Q: What does DD-PBE0 on r²SCAN geometries give for interstitial Rh in low-density vitreous SiO2 (charge +1, mean over cells) (remark: not checked against measurements; the glass is a bond-switching model)?
A: The barrier to migrate 10 Å from its lowest site is 0.52 eV.

Q: What does DD-PBE0 on r²SCAN geometries give for a single interstitial Nb atom in a-InGaZnO4 (charge +5, mean over cells) (remark: not checked against measurements; a learned potential made the glass; a saddle is unconfirmed; a lower path may be missing)?
A: The barrier to migrate 10 Å from its lowest site is 5.36 eV.

Q: What does r²SCAN+rVV10 on r²SCAN geometries give for an extra W atom in amorphous SiO2 (charge 0, mean over cells) (remark: not checked against measurements; a learned potential made the glass; an electronic state is unsure; a lower path may be missing)?
A: The barrier to migrate 10 Å from its lowest site is 2.96 eV.

Task: estimate the r²SCAN result for an extra Ni atom in amorphous Zr2Al2O7 (charge +2, mean over cells) (remark: not checked against measurements; a learned potential made the glass).
Answer: barrier to migrate 10 Å from its lowest site 2.71 eV

Task: estimate the r²SCAN result for a single interstitial Mn atom in a-Si2N2O (charge +1, mean over cells) (remark: not checked against measurements; a learned potential made the glass; the guest binds to a flaw of the glass in some cells; may be too low, as a lower state was found; a lower path may be missing).
Answer: barrier to migrate 10 Å from its lowest site 2.04 eV

Task: estimate the PBEsol on r²SCAN geometries result for an extra Ag atom in amorphous SiO2 with one OH group per six Si (charge 0, mean over cells) (remark: not checked against measurements; the glass is a bond-switching model; a lower path may be missing).
Answer: barrier to migrate 10 Å from its lowest site 0.70 eV

Task: estimate the PBEsol on r²SCAN geometries result for a single interstitial Rh atom in a-GeS2 (charge 0, mean over cells) (remark: not checked against measurements; a learned potential made the glass; the guest binds to a flaw of the glass in some cells; a lower path may be missing; the glass settles at the lowest site, which raises the barrier).
Answer: barrier to migrate 10 Å from its lowest site 1.99 eV

Task: estimate the r²SCAN+rVV10 on r²SCAN geometries result for a single interstitial Ge atom in a-In2O3 (charge +4, mean over cells) (remark: not checked against measurements; a learned potential made the glass; a lower path may be missing).
Answer: barrier to migrate 10 Å from its lowest site 3.05 eV

Q: What does r²SCAN+rVV10 on r²SCAN geometries give for a single interstitial Mo atom in a-ZrSiO4 (charge 0, mean over cells) (remark: not checked against measurements; a learned potential made the glass; charge or spin leaves the guest in some cells)?
A: The barrier to migrate 10 Å from its lowest site is 2.29 eV.

Task: estimate the HSE06 on r²SCAN geometries result for an extra Ge atom in amorphous SiBCN with 8% H (charge 0, mean over cells) (remark: not checked against measurements; the glass is a bond-switching model; the guest binds to a flaw of the glass in some cells; a lower path may be missing).
Answer: barrier to migrate 10 Å from its lowest site 2.71 eV

Task: estimate the HSE06 on r²SCAN geometries result for an isolated Ga atom dissolved in compacted a-SiO2 (charge +1, mean over cells) (remark: not checked against measurements; the glass is a bond-switching model).
Answer: barrier to migrate 10 Å from its lowest site 1.69 eV

Task: estimate the HSE06 on r²SCAN geometries result for a single interstitial Y atom in a-HfO2 (charge +3, mean over cells) (remark: not checked against measurements; a learned potential made the glass; a lower path may be missing; the glass settles at the lowest site, which raises the barrier).
Answer: barrier to migrate 10 Å from its lowest site 5.04 eV